Calculated properties

## Tl5Se2Br in I4/mcm, (001) surface
r2SCAN+rVV10 results
semilocal ionisation potential IP = E_vac − E_V: 4.16 eV
electron affinity E_ea calculated with a semilocal XC functional: 3.75 eV